Computed values

According to r2SCAN, the (0001) face of intermetallic RhZn₂Ga [P6₃/mmc] (7.9 Å film) (remark: doubtful) has a N(E) within ~0.2 eV of E_F of 0.425 states/eV per atom.
According to TASK, the (100) face of intermetallic AgSn₂Bi [P2₁/m] (7.9 Å film) has a N(E) within ~0.2 eV of E_F of 0.308 states/eV per atom.
At the LDA level, the (010) surface of CsRbO2Cl [Cm] (4.9 Å film) shows a N(E) within ~0.2 eV of E_F of 2.034 states/eV per atom.
According to AM05, the (11-20) face of intermetallic BaSr₂Ca₄ [P3m1] (10.0 Å film) has a N(E) within ~0.2 eV of E_F of 0.996 states/eV per atom.
At the LDA+SOC level, WFeIr2 [I4/mmm] shows a N(E) within ~0.2 eV of E_F of 0.893 states/eV per atom, a highest spin magnetic moment among all atomic sites of 1.718 μ_B and a maximum absolute local orbital moment of 0.124 μ_B.
According to HSE06, the (100) surface of LaCuZnGa2 [I-4m2] (8.5 Å film) has a N(E) within ~0.2 eV of E_F of 0.474 states/eV per atom.
At the r2SCAN level, the (100) face of intermetallic CaTi₂Ir₂ [I4/mmm] (8.4 Å film) shows a N(E) within ~0.2 eV of E_F of 0.957 states/eV per atom.
According to r2SCAN, the (101) face of NiAlNO [P4/nmm] (9.4 Å film) has a N(E) within ~0.2 eV of E_F of 0.242 states/eV per atom.
At the HSE03 level, the (11-20) surface of HfZr2NbN4 [R3m] (7.9 Å film) shows a N(E) within ~0.2 eV of E_F of 0.371 states/eV per atom.
According to MVS, the (110) face of intermetallic CaLaInGa [F-43m] (8.0 Å film) has a N(E) within ~0.2 eV of E_F of 0.574 states/eV per atom.
According to HSE06, the (001) surface of La3GeS2 [Immm] (12.5 Å film) has a N(E) within ~0.2 eV of E_F of 0.291 states/eV per atom.
According to v2-sregTM, strontium iron rhodium arsenide (SrFeRhAs₂) [I-4m2] has a N(E) within ~0.2 eV of E_F of 0.450 states/eV per atom.
At the PBEsol level, intermetallic Zr₄MnRh₃ [P4/mmm] shows a N(E) within ~0.2 eV of E_F of 0.814 states/eV per atom.
According to r2SCAN+SOC, the (110) face of hafnium zirconium nitride (Hf₃Zr₆N) [Cmc2₁] (8.3 Å film) has a N(E) within ~0.2 eV of E_F of 0.981 states/eV per atom.
According to r2SCAN, the (11-20) face of intermetallic Ru₂CoCu [P-6m2] (3.9 Å film) has a N(E) within ~0.2 eV of E_F of 0.894 states/eV per atom, a degree of spin polarisation around E_F of -7.99 % and a highest spin magnetic moment among all atomic sites of 2.075 μ_B.
According to r2SCAN+rVV10, the (10-10) face of intermetallic Sc₂ZrAl₆ [P6/mmm] (6.6 Å film) has a N(E) within ~0.2 eV of E_F of 0.550 states/eV per atom.
At the r2SCAN level, the (10-10) face of intermetallic Hf₆ZrTi₂ [P6/mmm] (12.6 Å film) shows a N(E) within ~0.2 eV of E_F of 1.112 states/eV per atom.
According to rev-vdW-DF2, the (001) face of intermetallic HfAg [P4/nmm] (13.1 Å film) has a N(E) within ~0.2 eV of E_F of 0.959 states/eV per atom.
At the EV93 level, the (10-10) face of intermetallic YNiIn [P-62m] (19.1 Å film) shows a N(E) within ~0.2 eV of E_F of 0.830 states/eV per atom.
According to N12, the (10-10) face of intermetallic Ni₃Au₂CuSn₆ [P-31m] (12.2 Å film) has a N(E) within ~0.2 eV of E_F of 0.518 states/eV per atom.
At the PBEsol level, the (100) face of intermetallic LaPtGa₃ [I4mm] (6.5 Å film) shows a N(E) within ~0.2 eV of E_F of 0.682 states/eV per atom.
According to r2SCAN, intermetallic Pd₂Ni₂Zn₃ [R-3m] has a N(E) within ~0.2 eV of E_F of 0.483 states/eV per atom.
According to HSE06, the (100) face of intermetallic Sr₂Pd₂Ga [Fdd2] (10.1 Å film) has a N(E) within ~0.2 eV of E_F of 0.561 states/eV per atom.
According to rev-vdW-DF2, the (101) face of Hf₂CN [I4₁/amd] (8.1 Å film) has a N(E) within ~0.2 eV of E_F of 0.199 states/eV per atom.
According to BEEF-vdW, the (101) face of intermetallic Hf₄NbZn₅ [P4/mmm] (6.5 Å film) has a N(E) within ~0.2 eV of E_F of 1.083 states/eV per atom.
According to HSE06, the (001) face of chromium palladium arsenide (CrPdAs) [Pnma] (3.8 Å film) has a N(E) within ~0.2 eV of E_F of 0.452 states/eV per atom, a degree of spin polarisation around E_F of 14.07 % and a highest spin magnetic moment among all atomic sites of 3.823 μ_B.
At the HSE06 level, a (110) film of Mn4FePtNi4 (about 9 Å thick (on the ordered crystal's own axes), with Pd for the outermost Mn) shows a N(E) within ~0.2 eV of E_F of 0.197 states/eV per atom and a highest spin magnetic moment among all atomic sites of 4.170 μ_B.
At the r2SCAN level, intermetallic TaPd₃ [Pmmn] shows a N(E) within ~0.2 eV of E_F of 0.483 states/eV per atom.
At the HSEsol level, the (10-10) face of intermetallic Sc₃RuGa₂Al₃ [P-62m] (22.9 Å film) shows a N(E) within ~0.2 eV of E_F of 0.439 states/eV per atom.
At the r2SCAN level, the (100) surface of Fe2B [I4/mcm] (10.0 Å film) shows a N(E) within ~0.2 eV of E_F of 0.450 states/eV per atom, a degree of spin polarisation around E_F of -49.70 % and a highest spin magnetic moment among all atomic sites of 2.880 μ_B.
At the optB88-vdW level, Hf₂Nb₃C₂N₃ [C2/m] shows a N(E) within ~0.2 eV of E_F of 0.356 states/eV per atom.
According to r2SCAN, the (100) face of manganese palladium phosphide (MnPdP) [P4/nmm] (5.4 Å film) has a N(E) within ~0.2 eV of E_F of 0.492 states/eV per atom, a degree of spin polarisation around E_F of 10.17 % and a highest spin magnetic moment among all atomic sites of 3.914 μ_B.